Q: What does OFR2 give for Fe₃Cr (Pm3̄m)?
A: The net magnetic moment μ is 0.60 μ_B/atom.

Q: What does r2SCAN+U give for Na2Ti4O9 (C2/m)?
A: The net magnetic moment μ is 0.00 μ_B/atom.

Q: What does DFT-r2SCAN give for Ba₄N₂HBr (R3̄m)?
A: The net magnetic moment μ is 0.00 μ_B/atom.

Q: What does r2SCAN+U give for VGaMgO₄ (Imma)?
A: The net magnetic moment μ is 0.00 μ_B/atom.

Task: estimate the r2SCAN+U result for Mn₈Ba₈O₂₃ (Amm2).
Answer: net magnetic moment μ 0.00 μ_B/atom

Q: What does DFT-r2SCAN give for Sn₄Pd₁₅Mn (P4/mmm) (remark: the magnetic order is undecided)?
A: The net magnetic moment μ is 0.24 μ_B/atom.

Q: What does DFT-r2SCAN give for AlMn₂ (I4/mmm)?
A: The net magnetic moment μ is 0.00 μ_B/atom.

Task: estimate the r2SCAN+rVV10 result for Na3AlF6 (P21/c).
Answer: net magnetic moment μ 0.00 μ_B/atom

Task: estimate the DFT-r2SCAN result for pyrochlore Ir₂In₂O₇.
Answer: net magnetic moment μ 0.18 μ_B/atom

Task: estimate the r2SCAN+rVV10 result for InCdSbTe (R3m).
Answer: net magnetic moment μ 0.00 μ_B/atom

Q: What does r2SCAN+rVV10 give for Li₂Rb₃I₅ (Imm2)?
A: The net magnetic moment μ is 0.00 μ_B/atom.

Task: estimate the r2SCAN+U result for VSbO5 (C2/c).
Answer: net magnetic moment μ 0.00 μ_B/atom

Task: estimate the r2SCAN+rVV10 result for ZrKS₂F (Pnma).
Answer: net magnetic moment μ 0.00 μ_B/atom

Task: estimate the DFT-r2SCAN result for MnCo2Al4 (I4/mmm).
Answer: net magnetic moment μ 0.19 μ_B/atom

Q: What does DFT-r2SCAN give for MnCu₄S₄ (I4̄2m)?
A: The net magnetic moment μ is 0.33 μ_B/atom.

Task: estimate the DFT-r2SCAN result for BeNa₂B₂O₅ (C2/c).
Answer: net magnetic moment μ 0.00 μ_B/atom

Task: estimate the r2SCAN+U result for Mo₃Ba₄O₁₀ (I4/mmm).
Answer: net magnetic moment μ 0.00 μ_B/atom

Task: estimate the r2SCAN+rVV10 result for BiScO3 (C2/c).
Answer: net magnetic moment μ 0.00 μ_B/atom

Task: estimate the DFT-r2SCAN result for Mg₂FeH₆ (dimagnesium iron hexahydride) (Fm3̄m).
Answer: net magnetic moment μ 0.00 μ_B/atom

Q: What does r2SCAN+U give for MnBa₂F₆ (P3̄m1) (remark: the magnetic order is undecided)?
A: The net magnetic moment μ is 0.00 μ_B/atom.

Task: estimate the r2SCAN+rVV10 result for VLaOTe₂ (C2/m).
Answer: net magnetic moment μ 0.44 μ_B/atom

Task: estimate the DFT-r2SCAN result for Co₂YSi (Pnma).
Answer: net magnetic moment μ 0.00 μ_B/atom

Task: estimate the DFT-r2SCAN result for TiHfSb (Pnma).
Answer: net magnetic moment μ 0.00 μ_B/atom

Q: What does DFT-r2SCAN give for zircon-type praseodymium chromate(V) (remark: 4f moments left out)?
A: The net magnetic moment μ is 0.00 μ_B/atom.

Q: What does DFT-r2SCAN give for Fe₂KGeN (Cmcm)?
A: The net magnetic moment μ is 0.00 μ_B/atom.

Q: What does r2SCAN+rVV10 give for In₈SbAs₇ (F4̄3m)?
A: The net magnetic moment μ is 0.00 μ_B/atom.

Q: What does DFT-r2SCAN give for Au₈Ir (I4/mmm)?
A: The net magnetic moment μ is 0.00 μ_B/atom.

Task: estimate the DFT-r2SCAN result for RhTm₃O₆ (R3̄) (remark: 4f moments left out).
Answer: net magnetic moment μ 0.00 μ_B/atom

Task: estimate the DFT-r2SCAN result for NiHf₄Si (P4/mcc) (remark: the magnetic order is undecided).
Answer: net magnetic moment μ 0.07 μ_B/atom

Q: What does r2SCAN+rVV10 give for GeAsSe (C2/m)?
A: The net magnetic moment μ is 0.00 μ_B/atom.

Q: What does DFT-HSE06 give for Mn₂Sr₂O₅ (Pbam)?
A: The net magnetic moment μ is 0.00 μ_B/atom.

Task: estimate the optB86b-vdW result for Pt₂Te₃ (R3̄m).
Answer: net magnetic moment μ 0.00 μ_B/atom